Relaxed structures from a DFT study of Fe on Si's site at the Si core of the basal 30° Shockley partial in SiC (P63mc)

They can include metastable forms and reference structures, such as a clean host or a free molecule. Learned potentials proposed many of the starting structures, and made any amorphous part.

The defect in the dipole's cell (C448FeSi447, net moment 4 μB), relaxed in r2SCAN:
896
Lattice="19.1785 -20.1684 -0.681 18.2296 20.1684 0.7312 0 0 12.3107" pbc="T T T"
Si 11.869 0.265 0.047
Si 17.148 0.311 0.033
Si 20.821 -2.199 0.136
C 15.398 -0.33 0.089
C 17.266 -17.955 0.19
Si 20.832 -17.333 0.194
C 20.886 -15.442 0.248
C 20.898 -5.352 0.243
Si 19.107 -4.728 0.23
C 19.056 -2.833 0.16
C 24.442 -2.795 0.189
Si 15.493 -2.218 0.194
Si 26.228 -2.152 0.211
C 15.551 -15.432 0.286
Si 19.112 -14.809 0.259
C 19.14 -12.913 0.291
C 24.501 -12.928 0.313
Si 15.585 -12.285 0.326
Si 20.925 -12.29 0.291
C 15.593 -10.4 0.326
C 20.932 -10.398 0.302
Si 17.369 -9.771 0.302
Si 22.714 -9.764 0.323
C 17.363 -7.877 0.285
C 22.706 -7.862 0.317
Si 15.583 -7.259 0.299
Si 20.919 -7.244 0.284
C 15.563 -5.374 0.273
Si 13.782 -4.755 0.312
Si 24.476 -4.698 0.278
C 13.743 -2.861 0.277
Si 10.249 -2.317 0.337
C 13.806 -12.897 0.366
C 10.256 -10.387 0.429
C 26.287 -10.407 0.383
Si 12.037 -9.771 0.377
Si 28.07 -9.773 0.449
C 12.033 -7.889 0.357
Si 10.253 -7.283 0.418
Si 26.283 -7.22 0.39
C 10.249 -5.412 0.422
C 26.278 -5.311 0.358
C 28.066 -7.862 0.474
Si 8.478 -4.783 0.496
Si 29.886 -4.701 0.535
C 8.486 -2.905 0.535
C 31.666 -5.351 0.591
C 29.915 -2.796 0.588
Si 4.995 -2.221 0.649
Si 8.666 0.248 0.592
C 3.217 -2.844 0.664
Si 31.73 -2.179 0.681
C 5.071 -0.327 0.747
C 31.868 -0.308 0.828
Si 3.322 0.312 0.775
Si 35.409 0.322 0.833
Fe 29.972 0.346 0.902
C 3.423 2.202 0.872
Si 7.049 2.786 0.937
C 8.847 2.114 0.989
C 30.207 2.343 1.046
Si 33.734 2.846 0.961
C 7.089 4.684 0.995
Si 5.302 5.336 0.963
Si 7.111 7.857 1.039
Si 28.495 2.986 1.147
Si 10.698 5.295 1.122
Si 32.016 5.38 1.072
C 10.69 7.209 1.123
C 28.478 4.842 1.17
Si 26.706 5.431 1.246
C 26.704 7.306 1.235
Si 12.473 7.851 1.205
Si 28.487 7.909 1.175
C 12.464 9.75 1.214
Si 24.926 10.402 1.229
C 24.928 12.282 1.224
Si 12.469 12.922 1.245
C 24.996 2.26 1.322
C 12.498 4.682 1.259
C 23.182 4.756 1.326
Si 16.078 5.349 1.329
Si 21.404 5.375 1.345
C 16.053 7.245 1.284
C 21.384 7.266 1.311
Si 17.828 7.876 1.305
Si 23.154 7.899 1.286
C 17.818 9.765 1.292
C 23.149 9.778 1.267
Si 14.248 10.389 1.26
Si 19.596 10.4 1.292
C 14.251 12.29 1.279
C 19.602 12.293 1.299
Si 17.825 12.916 1.307
Si 23.157 12.91 1.27
C 17.849 14.805 1.337
C 23.172 14.793 1.3
Si 16.076 15.44 1.335
Si 21.408 15.432 1.336
C 14.342 2.189 1.424
C 19.709 2.216 1.431
Si 12.525 2.785 1.355
Si 17.92 2.837 1.429
Si 23.221 2.87 1.376
C 17.867 4.726 1.36
C 16.125 17.335 1.395
Si 17.915 17.965 1.414
C 23.35 -0.296 1.533
Si 19.81 0.321 1.538
Si 25.072 0.368 1.455
C 17.995 19.86 1.492
C 18.063 -0.321 1.577
Si 14.454 0.298 1.602
C 19.928 -17.959 1.718
Si 18.163 -17.328 1.736
C 16.396 -2.845 1.733
C 21.734 -2.822 1.697
Si 18.153 -2.21 1.688
Si 23.505 -2.182 1.692
C 12.665 -0.351 1.695
C 18.214 -15.438 1.793
Si 16.445 -14.803 1.824
Si 21.791 -14.816 1.796
C 21.818 -12.917 1.828
Si 18.251 -12.289 1.835
Si 23.605 -12.296 1.85
C 18.26 -10.4 1.84
Si 20.039 -9.768 1.838
C 14.695 -7.878 1.848
C 20.031 -7.871 1.824
Si 18.248 -7.252 1.817
C 18.227 -5.363 1.781
C 23.582 -5.334 1.819
Si 16.442 -4.738 1.793
Si 21.783 -4.718 1.776
C 27.198 -2.74 1.82
Si 12.829 -2.234 1.808
C 16.471 -12.91 1.856
Si 12.925 -12.271 1.916
C 12.928 -10.393 1.908
C 23.609 -10.398 1.868
Si 14.703 -9.769 1.868
Si 25.393 -9.764 1.913
C 25.387 -7.853 1.919
Si 12.913 -7.264 1.884
Si 23.598 -7.232 1.86
C 12.895 -5.377 1.868
Si 11.114 -4.757 1.944
Si 27.188 -4.669 1.903
Si 9.364 -9.771 1.976
C 9.361 -7.896 1.963
Si 7.588 -7.274 2.023
Si 28.965 -7.23 2.03
C 7.597 -5.399 2.045
C 28.973 -5.325 2.047
C 11.068 -2.831 1.951
Si 5.837 -4.749 2.105
Si 7.664 -2.259 2.117
Si 32.576 -4.722 2.153
C 5.874 -2.856 2.163
C 32.621 -2.826 2.218
Si 2.344 -2.208 2.213
Si 29.036 -2.179 2.155
C 7.825 -0.367 2.195
Si 34.419 -2.196 2.258
C 2.416 -0.313 2.291
Si 0.662 0.319 2.312
Si 6.023 0.287 2.276
C 34.503 -0.301 2.359
Si 32.728 0.336 2.384
C 6.124 2.174 2.444
Si 4.342 2.819 2.428
Si 27.642 0.543 2.488
C 32.839 2.226 2.497
C 4.393 4.712 2.486
C 29.175 -0.36 2.604
Si 9.781 2.726 2.619
Si 31.092 2.884 2.569
C 9.791 4.644 2.625
C 31.13 4.773 2.628
Si 8 5.307 2.558
C 8.008 7.219 2.583
C 27.608 2.363 2.703
Si 29.372 5.427 2.697
C 29.376 7.303 2.706
Si 9.793 7.846 2.651
C 9.787 9.751 2.678
Si 11.569 10.389 2.743
Si 25.842 2.926 2.833
C 25.825 4.795 2.803
Si 13.396 5.328 2.8
Si 24.052 5.401 2.849
C 13.376 7.229 2.76
C 24.042 7.284 2.824
Si 15.155 7.865 2.81
Si 20.493 7.886 2.847
Si 25.816 7.909 2.78
C 15.144 9.757 2.805
C 20.485 9.771 2.83
C 25.814 9.781 2.761
Si 16.925 10.394 2.828
Si 22.261 10.404 2.81
C 11.569 12.296 2.769
C 16.93 12.291 2.841
C 22.266 12.292 2.811
Si 15.15 12.915 2.828
Si 20.494 12.916 2.839
C 11.608 2.135 2.897
C 22.358 2.231 2.935
C 15.193 4.712 2.868
C 20.528 4.737 2.896
Si 18.746 5.361 2.892
C 18.721 7.255 2.851
C 15.174 14.807 2.858
C 20.514 14.802 2.869
Si 18.746 15.437 2.885
C 18.791 17.33 2.942
C 26.041 -0.248 2.993
C 17.04 2.206 2.978
Si 15.241 2.823 2.952
Si 20.577 2.849 2.956
C 15.407 -0.334 3.133
C 20.703 -0.311 3.096
Si 17.153 0.311 3.091
Si 22.448 0.337 3.053
C 19.053 -2.833 3.241
Si 20.817 -2.199 3.216
C 17.267 -17.955 3.266
Si 20.834 -17.333 3.269
C 20.887 -15.442 3.325
Si 19.112 -14.809 3.336
C 15.564 -5.374 3.347
C 20.897 -5.353 3.322
Si 19.105 -4.729 3.309
C 13.744 -2.866 3.333
C 24.448 -2.788 3.266
Si 15.493 -2.222 3.259
Si 26.236 -2.13 3.286
Si 11.793 0.255 3.296
C 15.553 -15.43 3.364
C 13.809 -12.893 3.447
C 19.141 -12.913 3.368
C 24.499 -12.925 3.39
Si 15.587 -12.283 3.403
Si 20.925 -12.29 3.368
C 15.594 -10.399 3.401
C 20.932 -10.398 3.38
Si 17.37 -9.77 3.379
Si 22.713 -9.765 3.4
C 12.033 -7.889 3.435
C 17.363 -7.877 3.361
C 22.705 -7.863 3.394
Si 15.583 -7.259 3.377
Si 20.918 -7.245 3.362
C 26.28 -5.306 3.435
Si 13.784 -4.757 3.385
Si 24.479 -4.693 3.356
C 10.256 -10.385 3.507
C 26.287 -10.407 3.461
Si 12.037 -9.771 3.453
Si 28.07 -9.773 3.526
Si 10.252 -7.285 3.487
Si 26.284 -7.218 3.468
C 10.248 -5.414 3.493
C 28.066 -7.861 3.551
Si 8.475 -4.789 3.585
Si 29.896 -4.711 3.623
C 8.474 -2.916 3.646
Si 10.229 -2.316 3.598
C 31.673 -5.358 3.67
C 3.218 -2.844 3.735
C 29.942 -2.821 3.691
Si 4.997 -2.221 3.718
Si 31.746 -2.19 3.767
C 5.08 -0.327 3.791
Si 3.326 0.312 3.832
Si 8.593 0.262 3.841
C 31.854 -0.294 3.93
Si 35.414 0.323 3.907
C 3.426 2.202 3.946
Si 30.11 0.359 4.027
Si 7.035 2.801 4.022
Si 33.737 2.848 4.035
Si 5.299 5.341 4.042
C 8.812 2.138 4.085
C 30.204 2.248 4.113
C 7.081 4.694 4.074
Si 7.111 7.857 4.117
C 10.218 -0.506 4.16
Si 28.478 2.933 4.234
C 28.484 4.805 4.246
Si 10.7 5.295 4.196
Si 32.022 5.387 4.152
C 10.691 7.209 4.199
C 12.504 4.687 4.33
Si 26.712 5.419 4.323
C 26.709 7.298 4.312
Si 12.473 7.85 4.282
Si 28.487 7.911 4.253
C 12.465 9.75 4.292
C 23.149 9.778 4.345
Si 14.249 10.387 4.338
Si 24.926 10.403 4.307
C 24.928 12.284 4.301
Si 12.473 12.918 4.323
Si 23.157 12.911 4.346
C 24.997 2.263 4.398
Si 12.538 2.795 4.426
C 17.866 4.725 4.439
C 23.182 4.755 4.404
Si 16.077 5.348 4.407
Si 21.404 5.375 4.423
C 16.053 7.244 4.361
C 21.384 7.266 4.389
Si 17.828 7.876 4.383
Si 23.153 7.899 4.364
C 17.818 9.765 4.37
Si 19.596 10.4 4.37
C 14.253 12.287 4.357
C 19.602 12.293 4.377
Si 17.826 12.916 4.385
C 17.85 14.805 4.414
C 23.172 14.793 4.373
Si 16.078 15.439 4.411
Si 21.408 15.432 4.411
Si 25.107 0.373 4.514
C 14.359 2.191 4.496
C 19.707 2.215 4.511
Si 17.917 2.835 4.508
Si 23.223 2.868 4.453
C 16.127 17.335 4.469
Si 17.917 17.965 4.49
C 23.364 -0.289 4.594
Si 19.8 0.32 4.619
C 17.997 19.86 4.569
C 18.045 -0.32 4.658
Si 14.539 0.297 4.664
C 19.932 -17.96 4.795
Si 18.166 -17.329 4.814
C 16.385 -2.842 4.812
C 21.735 -2.82 4.772
Si 18.145 -2.209 4.766
Si 23.506 -2.176 4.766
C 12.849 -0.366 4.752
C 18.216 -15.439 4.87
Si 16.447 -14.804 4.902
Si 21.788 -14.812 4.875
C 16.471 -12.909 4.934
C 21.816 -12.914 4.906
Si 18.252 -12.289 4.912
Si 23.605 -12.296 4.928
C 18.259 -10.4 4.918
C 23.609 -10.398 4.946
Si 14.708 -9.774 4.945
Si 20.038 -9.768 4.916
C 14.706 -7.891 4.925
C 20.03 -7.871 4.902
Si 18.246 -7.252 4.895
Si 23.598 -7.233 4.936
C 12.928 -5.417 4.945
C 18.223 -5.363 4.859
C 23.582 -5.337 4.894
Si 16.437 -4.737 4.872
Si 21.784 -4.718 4.853
C 27.199 -2.733 4.896
Si 12.875 -2.26 4.882
Si 12.925 -12.269 4.994
C 12.928 -10.392 4.986
Si 25.393 -9.764 4.99
C 9.364 -7.888 5.042
C 25.387 -7.852 4.996
Si 12.93 -7.284 4.962
Si 11.154 -4.836 5.019
Si 27.19 -4.663 4.98
C 11.168 -3.007 5.021
Si 9.365 -9.768 5.055
Si 7.587 -7.276 5.102
Si 28.964 -7.232 5.108
C 7.589 -5.404 5.126
C 28.972 -5.329 5.125
Si 5.827 -4.755 5.183
Si 32.582 -4.726 5.231
C 5.842 -2.869 5.242
Si 7.601 -2.251 5.199
Si 29.028 -2.147 5.214
C 32.637 -2.831 5.296
Si 2.351 -2.208 5.291
Si 34.432 -2.201 5.337
C 7.614 -0.357 5.295
C 2.435 -0.313 5.367
C 34.527 -0.306 5.434
Si 0.671 0.318 5.389
Si 5.927 0.303 5.367
C 29.169 -0.26 5.532
Si 32.776 0.332 5.464
C 6.099 2.188 5.524
Si 4.331 2.831 5.508
C 32.849 2.223 5.571
Si 31.099 2.87 5.642
C 4.387 4.72 5.564
Si 8.002 5.308 5.635
Si 9.8 2.739 5.687
C 9.797 4.651 5.702
C 31.128 4.758 5.694
C 8.008 7.219 5.661
Si 9.793 7.845 5.729
C 27.592 2.373 5.781
Si 29.374 5.423 5.766
C 13.375 7.227 5.838
C 29.377 7.3 5.779
C 9.787 9.751 5.755
C 25.816 9.781 5.838
Si 11.569 10.388 5.821
C 11.569 12.295 5.847
C 10.244 -0.515 5.9
Si 25.84 2.931 5.907
C 15.191 4.712 5.949
C 25.822 4.799 5.882
Si 13.394 5.324 5.881
Si 24.052 5.402 5.927
C 18.722 7.255 5.928
C 24.042 7.286 5.901
Si 15.154 7.864 5.888
Si 20.494 7.885 5.925
Si 25.818 7.907 5.857
C 15.144 9.756 5.883
C 20.486 9.771 5.908
Si 16.925 10.393 5.906
Si 22.262 10.404 5.888
C 16.931 12.29 5.919
C 22.267 12.293 5.889
Si 15.152 12.913 5.906
Si 20.494 12.916 5.916
C 15.178 14.805 5.936
C 20.516 14.803 5.946
C 11.639 2.153 5.956
C 22.363 2.23 6.014
Si 15.237 2.822 6.032
Si 20.581 2.848 6.034
C 20.53 4.736 5.974
Si 18.747 5.361 5.969
Si 18.747 15.437 5.963
C 18.795 17.332 6.019
C 25.953 -0.287 6.053
Si 22.461 0.336 6.123
Si 27.597 0.554 6.148
C 17.038 2.206 6.06
C 15.399 -0.33 6.245
C 20.712 -0.312 6.171
Si 11.869 0.265 6.203
Si 17.149 0.311 6.19
C 17.269 -17.956 6.344
Si 20.832 -17.333 6.349
C 19.054 -2.833 6.316
C 24.433 -2.802 6.342
Si 20.819 -2.2 6.291
C 15.553 -15.432 6.441
C 20.886 -15.442 6.403
Si 19.112 -14.809 6.415
C 19.141 -12.913 6.446
Si 20.925 -12.29 6.446
C 17.362 -7.878 6.44
Si 20.918 -7.245 6.439
C 15.563 -5.374 6.428
C 20.897 -5.353 6.398
Si 19.106 -4.729 6.386
Si 24.474 -4.699 6.433
C 13.744 -2.861 6.432
Si 15.493 -2.218 6.35
Si 26.211 -2.142 6.354
C 13.806 -12.9 6.522
C 24.501 -12.929 6.468
Si 15.585 -12.286 6.481
C 15.593 -10.401 6.481
C 20.932 -10.398 6.458
C 26.287 -10.408 6.538
Si 12.036 -9.771 6.533
Si 17.369 -9.771 6.458
Si 22.713 -9.765 6.478
C 12.033 -7.889 6.513
C 22.705 -7.863 6.472
Si 15.583 -7.259 6.455
Si 26.284 -7.217 6.545
C 26.28 -5.304 6.511
Si 13.783 -4.755 6.468
Si 10.249 -2.317 6.493
C 10.257 -10.388 6.584
Si 28.07 -9.774 6.604
C 28.065 -7.862 6.628
Si 10.252 -7.283 6.574
C 10.249 -5.412 6.577
C 31.673 -5.355 6.746
Si 8.478 -4.783 6.651
Si 29.895 -4.705 6.691
C 8.486 -2.905 6.691
C 29.941 -2.808 6.746
Si 8.666 0.247 6.747
C 3.217 -2.844 6.819
Si 4.995 -2.221 6.805
Si 31.755 -2.194 6.837
C 5.071 -0.327 6.903
Si 3.322 0.312 6.93
C 31.889 -0.298 6.984
Si 35.421 0.321 6.987
C 3.423 2.202 7.027
Si 30.156 0.346 7.056
C 8.847 2.114 7.144
Si 7.049 2.786 7.092
Si 33.74 2.847 7.115
Si 5.302 5.336 7.119
C 30.208 2.246 7.181
C 7.089 4.683 7.15
Si 32.019 5.378 7.227
Si 7.111 7.857 7.194
Si 28.486 2.972 7.3
C 28.492 4.828 7.322
Si 10.698 5.295 7.277
C 10.69 7.209 7.278
Si 28.489 7.907 7.33
C 12.498 4.682 7.414
Si 26.713 5.422 7.4
C 16.053 7.244 7.439
C 26.709 7.299 7.39
Si 12.473 7.85 7.36
Si 23.154 7.898 7.442
C 12.465 9.75 7.369
C 17.818 9.764 7.447
C 23.149 9.777 7.422
Si 14.249 10.388 7.415
Si 19.596 10.399 7.448
Si 24.926 10.401 7.385
C 14.253 12.288 7.435
C 24.928 12.282 7.379
Si 12.472 12.919 7.4
Si 23.157 12.91 7.425
C 25.003 2.251 7.478
Si 12.525 2.785 7.51
Si 23.228 2.865 7.533
C 17.868 4.725 7.516
C 23.184 4.753 7.482
Si 16.079 5.349 7.484
Si 21.406 5.373 7.501
C 21.385 7.265 7.467
Si 17.828 7.876 7.46
C 19.603 12.292 7.454
Si 17.826 12.915 7.462
C 17.851 14.804 7.492
C 23.172 14.792 7.456
Si 16.079 15.438 7.49
Si 21.407 15.432 7.491
C 16.131 17.333 7.55
Si 25.083 0.351 7.604
C 14.343 2.189 7.579
C 19.71 2.215 7.588
Si 17.921 2.837 7.585
Si 17.92 17.964 7.569
C 18.002 19.859 7.646
C 18.066 -0.321 7.735
C 23.351 -0.298 7.69
Si 19.814 0.321 7.697
Si 18.153 -2.21 7.844
Si 23.503 -2.184 7.847
Si 14.454 0.298 7.757
C 19.929 -17.959 7.874
Si 18.164 -17.329 7.893
C 18.215 -15.439 7.948
C 18.227 -5.363 7.937
Si 16.443 -4.738 7.949
Si 21.783 -4.719 7.931
C 16.397 -2.845 7.889
C 21.732 -2.823 7.852
C 12.665 -0.351 7.851
Si 16.446 -14.804 7.98
Si 21.791 -14.816 7.952
C 16.471 -12.911 8.011
C 21.818 -12.917 7.983
Si 18.252 -12.289 7.99
Si 23.605 -12.296 8.005
C 18.26 -10.4 7.995
C 23.609 -10.399 8.023
Si 14.703 -9.769 8.023
Si 20.039 -9.768 7.994
C 14.695 -7.878 8.003
C 20.031 -7.871 7.98
Si 12.913 -7.264 8.04
Si 18.248 -7.252 7.972
Si 23.597 -7.234 8.015
C 12.895 -5.377 8.023
C 23.581 -5.337 7.973
C 27.207 -2.726 7.968
Si 12.829 -2.234 7.964
Si 12.925 -12.271 8.071
C 12.927 -10.394 8.063
Si 9.364 -9.772 8.132
Si 25.393 -9.765 8.067
C 9.361 -7.897 8.118
C 25.386 -7.853 8.072
Si 11.114 -4.757 8.1
Si 27.191 -4.662 8.055
C 11.068 -2.831 8.107
Si 7.588 -7.274 8.178
Si 28.964 -7.232 8.183
C 7.597 -5.399 8.201
C 28.973 -5.328 8.197
Si 5.837 -4.749 8.26
Si 32.58 -4.726 8.309
C 5.874 -2.856 8.318
Si 7.663 -2.259 8.272
Si 29.057 -2.164 8.281
C 32.632 -2.829 8.375
Si 2.344 -2.208 8.37
Si 34.43 -2.202 8.417
C 7.825 -0.367 8.35
C 2.417 -0.314 8.447
Si 6.023 0.287 8.432
C 34.525 -0.307 8.514
Si 0.663 0.319 8.469
Si 32.77 0.328 8.549
Si 27.651 0.545 8.512
C 29.29 -0.298 8.575
C 6.124 2.174 8.599
C 32.848 2.22 8.649
Si 4.342 2.819 8.584
C 4.393 4.712 8.642
Si 31.097 2.864 8.724
Si 8 5.307 8.714
C 8.008 7.219 8.739
Si 9.781 2.726 8.775
C 9.791 4.644 8.78
C 31.127 4.753 8.772
Si 9.793 7.846 8.807
C 9.787 9.751 8.833
C 27.627 2.366 8.865
Si 29.374 5.421 8.852
C 13.376 7.229 8.915
C 29.377 7.298 8.861
Si 25.818 7.905 8.935
C 25.815 9.779 8.916
Si 11.569 10.388 8.899
C 11.569 12.295 8.924
Si 25.86 2.919 8.985
C 15.193 4.712 9.024
C 25.831 4.792 8.958
Si 13.396 5.327 8.955
Si 18.747 5.361 9.047
Si 24.057 5.398 9.004
C 18.722 7.255 9.006
C 24.044 7.282 8.978
Si 15.155 7.864 8.966
Si 20.494 7.885 9.003
C 15.144 9.757 8.961
C 20.486 9.771 8.986
Si 16.925 10.394 8.984
Si 22.261 10.404 8.966
C 16.931 12.29 8.996
C 22.266 12.291 8.967
Si 15.152 12.914 8.983
Si 20.494 12.916 8.994
C 15.177 14.806 9.014
C 20.514 14.802 9.024
Si 18.746 15.436 9.041
C 11.608 2.135 9.052
C 17.04 2.206 9.133
C 22.363 2.229 9.093
Si 15.241 2.823 9.107
Si 20.581 2.847 9.113
C 20.53 4.735 9.052
C 18.792 17.33 9.098
C 26.069 -0.252 9.163
Si 17.153 0.311 9.247
Si 22.463 0.336 9.213
C 15.407 -0.334 9.289
C 20.713 -0.311 9.258
C 17.268 -17.956 9.423
Si 20.833 -17.334 9.425
C 19.055 -2.833 9.397
C 24.448 -2.791 9.416
Si 15.494 -2.222 9.415
Si 20.82 -2.2 9.372
Si 26.237 -2.13 9.436
C 15.553 -15.432 9.518
C 20.887 -15.443 9.481
Si 19.112 -14.809 9.492
C 19.14 -12.913 9.524
C 24.499 -12.925 9.546
Si 20.925 -12.291 9.524
C 20.932 -10.398 9.535
Si 17.37 -9.771 9.535
C 17.363 -7.878 9.516
Si 15.583 -7.26 9.532
Si 20.919 -7.245 9.518
C 15.564 -5.374 9.503
C 20.898 -5.353 9.478
Si 13.784 -4.757 9.54
Si 19.106 -4.728 9.465
Si 24.479 -4.695 9.509
C 13.744 -2.866 9.489
Si 11.793 0.255 9.451
C 13.808 -12.897 9.597
Si 15.586 -12.285 9.557
C 15.593 -10.401 9.556
C 26.287 -10.407 9.615
Si 12.037 -9.772 9.608
Si 22.713 -9.765 9.556
C 12.033 -7.89 9.59
C 22.706 -7.863 9.55
Si 10.252 -7.285 9.642
Si 26.284 -7.22 9.619
C 10.248 -5.414 9.648
C 26.28 -5.31 9.584
C 10.256 -10.387 9.662
Si 28.07 -9.773 9.681
C 28.066 -7.862 9.705
Si 8.475 -4.789 9.74
C 31.671 -5.358 9.824
Si 29.893 -4.715 9.767
C 8.474 -2.916 9.801
C 29.935 -2.827 9.822
Si 10.229 -2.316 9.753
C 3.218 -2.844 9.891
Si 4.997 -2.221 9.874
Si 31.746 -2.193 9.92
C 5.08 -0.327 9.947
Si 3.326 0.312 9.988
Si 8.593 0.262 9.996
C 31.869 -0.3 10.071
Si 30.122 0.344 10.124
Si 35.417 0.322 10.069
C 3.426 2.201 10.102
C 8.812 2.138 10.24
Si 7.035 2.801 10.177
Si 33.737 2.846 10.196
C 7.081 4.694 10.23
Si 5.298 5.341 10.197
C 10.218 -0.506 10.315
C 30.211 2.237 10.265
Si 32.02 5.38 10.304
Si 7.111 7.857 10.272
Si 28.49 2.932 10.383
C 28.489 4.805 10.404
Si 10.7 5.295 10.351
C 10.691 7.209 10.354
Si 12.473 7.85 10.438
Si 28.488 7.909 10.409
C 12.465 9.75 10.447
C 12.504 4.687 10.485
Si 26.715 5.417 10.478
C 16.053 7.244 10.517
C 21.385 7.265 10.544
C 26.71 7.297 10.468
Si 17.828 7.876 10.538
Si 23.154 7.898 10.519
C 17.818 9.765 10.525
C 23.149 9.778 10.499
Si 14.249 10.387 10.493
Si 19.596 10.399 10.526
Si 24.926 10.402 10.461
C 14.253 12.287 10.512
C 19.602 12.292 10.532
C 24.928 12.284 10.456
Si 12.472 12.918 10.477
Si 17.826 12.915 10.54
Si 23.157 12.91 10.501
C 23.172 14.793 10.528
C 25.008 2.264 10.554
Si 12.538 2.795 10.581
Si 23.229 2.867 10.608
C 17.866 4.724 10.594
C 23.185 4.754 10.558
Si 16.077 5.347 10.562
Si 21.406 5.374 10.578
C 17.85 14.805 10.571
Si 16.078 15.438 10.569
Si 21.408 15.432 10.566
C 16.128 17.333 10.63
Si 17.917 17.964 10.648
Si 25.144 0.378 10.674
C 14.359 2.191 10.651
C 19.707 2.215 10.666
Si 17.917 2.835 10.663
C 17.999 19.859 10.728
C 18.047 -0.32 10.814
C 23.393 -0.289 10.763
Si 14.539 0.297 10.819
Si 19.803 0.32 10.775
C 21.741 -2.818 10.928
Si 18.146 -2.209 10.922
Si 23.515 -2.178 10.921
C 12.849 -0.366 10.907
C 19.931 -17.96 10.952
Si 18.164 -17.33 10.971
C 18.214 -15.439 11.026
Si 21.788 -14.812 11.03
C 18.224 -5.363 11.015
C 23.584 -5.335 11.049
Si 16.438 -4.736 11.027
Si 21.787 -4.717 11.008
C 16.386 -2.841 10.968
C 27.18 -2.76 11.048
Si 12.875 -2.26 11.037
Si 16.445 -14.804 11.058
C 16.47 -12.91 11.088
C 21.816 -12.914 11.061
Si 12.925 -12.271 11.148
Si 18.251 -12.289 11.068
Si 23.605 -12.296 11.083
C 12.928 -10.393 11.14
C 18.259 -10.4 11.073
C 23.609 -10.398 11.102
Si 14.707 -9.775 11.101
Si 20.038 -9.768 11.071
Si 25.393 -9.764 11.145
C 14.706 -7.891 11.08
C 20.03 -7.871 11.058
Si 12.93 -7.284 11.117
Si 18.247 -7.252 11.05
Si 23.599 -7.233 11.092
C 12.928 -5.417 11.1
Si 27.18 -4.677 11.133
Si 9.365 -9.768 11.21
C 9.364 -7.888 11.197
C 25.388 -7.852 11.15
Si 11.154 -4.836 11.174
C 11.168 -3.007 11.176
Si 7.587 -7.276 11.257
Si 28.964 -7.232 11.263
C 7.589 -5.404 11.281
C 28.969 -5.33 11.276
Si 5.827 -4.755 11.338
Si 29 -2.185 11.325
Si 32.577 -4.724 11.387
C 5.842 -2.869 11.397
Si 7.601 -2.251 11.354
Si 2.351 -2.208 11.447
C 32.625 -2.83 11.452
Si 34.422 -2.198 11.495
C 7.614 -0.357 11.45
C 2.434 -0.313 11.524
C 29.087 -0.332 11.479
Si 0.67 0.318 11.547
Si 5.927 0.303 11.523
C 34.516 -0.304 11.591
Si 32.75 0.332 11.629
C 6.1 2.188 11.679
C 32.845 2.223 11.729
Si 4.331 2.831 11.664
C 4.387 4.72 11.72
Si 9.8 2.739 11.842
Si 31.093 2.864 11.809
C 31.13 4.763 11.844
Si 8.002 5.308 11.79
C 8.008 7.219 11.817
C 27.602 2.376 11.94
C 9.797 4.651 11.857
Si 29.374 5.424 11.924
C 29.377 7.301 11.936
Si 9.793 7.846 11.884
C 9.787 9.751 11.91
C 25.824 4.799 12.038
Si 13.394 5.324 12.036
C 13.375 7.227 11.994
Si 15.154 7.864 12.044
Si 25.817 7.909 12.011
C 15.143 9.757 12.039
C 25.815 9.783 11.992
Si 11.569 10.389 11.977
Si 22.262 10.404 12.043
C 11.568 12.295 12.002
C 22.267 12.293 12.044
C 10.244 -0.515 12.055
C 11.639 2.154 12.112
Si 25.843 2.932 12.063
C 15.191 4.712 12.104
C 20.53 4.736 12.129
Si 18.747 5.361 12.124
Si 24.053 5.402 12.081
C 18.722 7.255 12.084
C 24.042 7.286 12.056
Si 20.494 7.886 12.08
C 20.486 9.771 12.063
Si 16.925 10.394 12.061
C 16.93 12.29 12.074
Si 15.151 12.915 12.061
Si 20.494 12.916 12.072
C 15.175 14.806 12.092
C 20.516 14.803 12.102
Si 18.747 15.437 12.119
Si 27.677 0.553 12.182
C 17.038 2.206 12.215
C 22.363 2.23 12.167
Si 15.237 2.822 12.187
Si 20.58 2.848 12.188
C 18.794 17.332 12.176
C 20.715 -0.311 12.325
C 26.014 -0.27 12.269
Si 22.464 0.337 12.278
